Simulation summary

1. Pb4Cd2Se3Te3 (Cm), In substituting for Pb (site 2 of 4), 1 in 12: r2SCAN meta-GGA substitution energy E_sub 0.4 eV
2. TaCoSi (F-43m), W substituting for Ta, 1 in 8: rVV10 substitution energy E_sub 1.6 eV
3. Sr2PdZnAl6 (R-3), Pb dopant on an Al site (Pb_Al), 1 in every 24 substituted: DFT-LDA (remark: doubtful: it includes the strain energy of another functional's geometry) substitution energy E_sub 0.8 eV
4. WC-type RuB, Sb dopant on a Ru site (Sb_Ru), 1 in every 18 substituted: PET-OMAD-S (machine-learned potential) substitution energy E_sub 4.5 eV
5. Pb2CdS3 (Imm2), P dopant on a S site (P_S) (4-fold site), 1 in every 15 substituted: r2SCAN meta-GGA substitution energy E_sub 2.3 eV
6. Hf5Co2Sb (Fmmm), Mo dopant on a Hf site (Mo_Hf) (3-fold site), 1 in every 20 substituted: TM (remark: doubtful: it includes the strain energy of another functional's geometry) substitution energy E_sub 1.1 eV
7. Mg3Au2In (Pmc21), Sn dopant on an In site (Sn_In), 1 in every 4 substituted: PET-OMat-S (machine-learned potential) substitution energy E_sub 0.1 eV
8. Ba2ZnO3 (C2/c), Cs dopant on a Ba site (Cs_Ba) (site 1 of 2), 1 in every 8 substituted: BLYP (remark: doubtful: it includes the strain energy of another functional's geometry) substitution energy E_sub 3.9 eV